Calculations on the reaction Si-O-H* + HfCl4 → Si-O-HfCl3* + HCl (next cycle's ligand exchange; following O-H* + SiCl4 → O-SiCl3* + HCl and then O-SiCl3* + H2O → O-SiCl2(OH)* + HCl and then O-SiCl2(OH)* + H2O → O-SiCl(OH)2* + HCl and then O-SiCl(OH)2* + H2O → O-Si(OH)3* + HCl; the grafted Si is bonded to one O of the surface) on hydroxylated α-cristobalite SiO2(101) with 4.9 single silanols per nm² (in-plane supercell area 1.63 nm²) with r2SCAN+rVV10 yield a length of the new Hf-O bond in the product of 1.90 Å.